r2SCAN+rVV10 predicts that C10H24Br3HgN (P-1) has a magnitude of C_Q(Hg) of 185 MHz and a maximum mercury nuclear quadrupole resonance (NQR) frequency of 106 MHz. HSE predicts that InMo4S8 (F-43m, cubic) has a calculated smallest direct gap of 1.11 eV. r²SCAN gives an amorphous AlO1.29N0.14/1L-MoS2 stack (remark: a learned potential made the glass; this method failed its lab check) a volumetric mass density of the gate dielectric of 3.122 g/cm3 and an ε_inf (insulator) of 2.936. r2SCAN+U shifted to the HSE06 gap predicts that V2P3O10 (P21/m, monoclinic) has a real refractive index (589 nm) of 1.57. r2SCAN+rVV10 with HSE06 band edges predicts that cubic C(110) covered by rhombohedral InSe(0001) has a valence band offset (InSe relative to C) of 1.00 eV and a conduction band offset (InSe relative to C) of -3.18 eV. r2SCAN+SOC gives n-type carriers in Nb2PdS6 (C2/m, monoclinic) (remark: The undoped crystal's own electrons and holes change the coefficient by 10 μV/K or more up to 10²¹ per cm³ at 300 K, up to 10²¹ at 600 K and up to 10²¹ at 900 K, and the second set's often at heavier doping and lower temperature too. Those values hang on the overlap, and on giving electrons and holes the same relaxation time. r2SCAN can close a real gap. HSE06 gives these bands a gap of 0.01 eV) a 300 K Seebeck coefficient when doped to 1e+21 carriers per cubic centimeter of -7 uV/K. r²SCAN gives Mg3Pt2Ge3 (Cmcm, orthorhombic) a principal EFG component V_zz at the Pt site of 16.6 ×10²¹ V/m² and a quadrupole asymmetry parameter for platinum of 0.53. r2SCAN+rVV10 gives 1L-h-BN contacted by Ga(010) a VL shift on addition of the two-dimensional layer of -0.359 eV. r²SCAN predicts that Pd4Pt4Zn (I4/mmm, tetragonal) has a principal EFG component V_zz at the Pt site of 2.28 ×10²¹ V/m² and a quadrupole asymmetry parameter for platinum of 0.08. HSE gives Ba3O2Cl (C2/m) a calculated band gap of 0.8 eV. r²SCAN predicts that the 193Ir Mössbauer resonance in SrMg4Ir2 (P42/mnm, tetragonal) has an electric quadrupole splitting at the iridium nucleus of 1.37 mm/s, a principal EFG component V_zz at the Ir site of 7.73 ×10²¹ V/m² and a quadrupole asymmetry parameter for iridium of 0.99. r2SCAN+SOC gives YFeRuB2 (I-4m2) an Y orbital magnetic moment (spin quantization axis along a) of -0.006 μ_B. r²SCAN predicts that paraelectric antimony sulfoiodide (Pnma, orthorhombic) has a C66 of 2.8 GPa. r2SCAN with HSE06 band edges gives a Ti vacancy in Pb3ZrTi2O9 (Pmm2, orthorhombic) a transition level ε(4-/0) measured from the VBM of 0.61 eV and a transition level ε(4-/0) measured down from the CBM of 2.77 eV. r²SCAN gives Fe5Ni3 (Fmmm, orthorhombic) (remark: elastically unstable) a second-order elastic constant C55 of -24.7 GPa. r2SCAN+rVV10 predicts that the 189Os Mössbauer resonance in CsAgOsBr6 (P312, trigonal) has a quadrupole coupling eQV_zz at the Os site of -24.47 mm/s, a principal EFG component V_zz at the Os site of -34.4 ×10²¹ V/m² and a quadrupole asymmetry parameter for osmium of 0.00. r2SCAN+rVV10 predicts that SrCuAgSb2 (I-4m2, tetragonal) has a light transmittance τ_v of a 10 nm layer of 32 %. r2SCAN+rVV10 gives Cu2O(110)/InOF(101) an ideal work of separation (W_sep) of 1.04 J m-2 and an interfacial dipole of -0.58 eV. r2SCAN+SOC gives FeIrAl2 (Fm-3m, cubic) an orbital moment μ_L of Fe with magnetisation parallel to [1 1 −1] of 0.024 μ_B, an orbital moment μ_L of Al with magnetisation parallel to [1 1 −1] of -0.004 μ_B, an orbital moment μ_L of Fe with magnetisation parallel to [1 −1 0] of 0.016 μ_B and an orbital moment μ_L of Al with magnetisation parallel to [1 −1 0] of 0.002 μ_B. r2SCAN with HSE06 band edges gives a Pt7Cu/AlGaAs2(001) Schottky contact (remark: this method failed its lab check) an E_c − E_F at the interface of 0.99 eV and an E_F − E_v at the interface of 0.75 eV. r²SCAN gives the MgNb–amorphous SiO2 interface (remark: a learned potential made the glass) an unrelaxed work of separation of 1.371 J m-2. r²SCAN predicts that BiCdS2Cl (Pnma, orthorhombic) has an electron polaron mass of 0.64 m_0. r2SCAN with HSE06 band edges predicts that antisite As on the Nb sublattice in NbO(AsO4) (P4/n, tetragonal) (defect formation energy minimized over growth conditions) (remark: further charges may be stable) has a defect formation energy ΔH_D,q (q = +1, E_F = E_V) of -0.43 eV, a defect formation energy ΔH_D,q (q = 0, E_F = E_V) of 1.39 eV, a defect formation energy ΔH_D,q (q = -1, E_F = E_V) of 4.80 eV and a defect formation energy ΔH_D,q (q = -2, E_F = E_V) of 8.20 eV. r2SCAN+rVV10 with HSE06 band edges predicts that PbS(100) covered by AlGaAs2(100) [zincblende (110)] (remark: this method missed its lab check) has a valence band offset (AlGaAs2 relative to PbS) of 0.09 eV and a conduction band offset (AlGaAs2 relative to PbS) of 1.54 eV. r²SCAN predicts that Y2RuAuC (P4/mmm) has a principal EFG component V_zz at the Au site of 2.66 ×10²¹ V/m², a quadrupole asymmetry parameter for gold of 0.00, a magnitude of C_Q(Au) of 35.2 MHz and a maximum gold nuclear quadrupole resonance (NQR) frequency of 17.6 MHz. r²SCAN predicts that DyPaMoO6 (P42nm, tetragonal) (remark: 4f levels left out) has a DFT+SOC formation energy of -3.210 eV/atom. r²SCAN gives Ba5Sn2Sb (I4/mcm, tetragonal) an energy above the convex hull of 12 meV per atom, a cohesive energy of 3.34 eV/atom, a theoretical density of 5.04 g/cm3 and a DFT+SOC formation energy of -0.937 eV/atom. r2SCAN+rVV10 predicts that Ba4NBr3 (Pmn21, orthorhombic) has a calculated smallest direct gap of 0.85 eV. r2SCAN+U gives quadruple perovskite CaCu3Mn4O12 (calculated at 300 K) a median free path ℓ of the phonons that carry heat of 79 nm, a median v_g (heat carriers) of 4.4 km s⁻¹ and a median lifetime of the phonons responsible for heat conduction of 17 ps. r²SCAN gives the 193Ir Mössbauer resonance in IrAg2Zn8 (Immm, orthorhombic) an electric quadrupole splitting at the iridium nucleus of -0.95 mm/s, a principal EFG component V_zz at the Ir site of -5.98 ×10²¹ V/m² and a quadrupole asymmetry parameter for iridium of 0.43. r2SCAN+rVV10 predicts that HfGe2(001)/trigonal GeO2(10-10) has a d_min (film–substrate) of 1.81 Å and an interfacial dipole of -1.46 eV. r2SCAN+rVV10 with HSE06 band edges gives Rb2SnCl6(110) covered by cubic C(110) a valence band offset (C relative to Rb2SnCl6) of 1.64 eV and a conduction band offset (C relative to Rb2SnCl6) of 3.17 eV.